Computed values

Q: What does LDA give for In3Al3P3Sb2As in Pmm2?
A: The theoretical band gap is 0.00 eV.

Q: What does PBE give for Nb4AsP3 in Cm?
A: The density of states within about 0.4 eV of the Fermi energy is 0.275 states/eV per atom.

Task: estimate the PBEsol result for the (010) facet of TiMoCo in Ima2 (11.7 Å thick film).
Answer: work function 3.77 eV

Task: estimate the LDA result for a (110)-oriented film of NiAl (~12 Å thick).
Answer: work function 4.90 eV